Computed values

[transition-state theory on optB88-vdW//r2SCAN+rVV10 (no better than guessing on published processes)] bare Mo(110) versus amorphous Si3N4 with 4.3 NH2 and 4.3 NH per nm², initial uptake of bis(acetylacetonato)dioxomolybdenum after the inhibitor acetylacetone (enol) (100 Pa; a layer with a one-molecule gap in each cell wherever it stays), precursor at 10 Pa (remark: r2SCAN+rVV10 missed its lab check on sticking probabilities; first steps on ideal surfaces, not a film's selectivity; one patch of a glass that a learned potential made; the limits are for a further step that takes 1 s or no time; the slab has a lower form; this approach missed its lab check on selectivity; uptake on Mo(110) may be too high; uptake on Si3N4 may be too low): lower bound on the orders of magnitude by which uptake is faster on Mo(110) than on Si3N4 at 150 °C = 0.0, orders of magnitude by which uptake on Mo(110) is faster than on Si3N4 at 150 °C, upper limit = 15.6